Computed values

Ag3Al4Ba2Zn [P-4m2, tetragonal]
functional: HSE06
density of states within about 0.4 eV of the Fermi level: 0.501 states/eV per atom

Ga3AlP4 [P-1], neutral Ga vacancy (site 3 of 3), 32-atom cell
functional: PBEsol
remark: doubtful: the moment doesn't fit the electron count, so bands are partly filled on this k-mesh
calculated gap between filled and empty levels: 0.000 eV

Al8Hf3Nb [Cm, monoclinic]
functional: optB88-vdW
density of states within about 0.4 eV of the Fermi level: 0.418 states/eV per atom

AsLaNZn [R3m, rhombohedral], (11-20) surface plane, 7.9-Å-thick slab
functional: PBEsol
calculated band gap: 0.00 eV

RbErO2 [R-3m], Zr substituting for Er, 1 in 7
functional: PBEsol
substitution energy: -1.03 eV

Ge2LaRhZn [I-4m2, tetragonal]
functional: r2SCAN
energy of formation: -0.73 eV per atom

Fe6Ta7 [R-3m, rhombohedral], (10-11) surface plane, 12.5-Å-thick slab
functional: r2SCAN
net moment: 0.97 μB per atom

VCo7 [Fm-3m], neutral V vacancy, 32-atom cell, Co-rich
functional: MACE-MPA-0 (machine-learned potential)
defect formation energy: 1.72 eV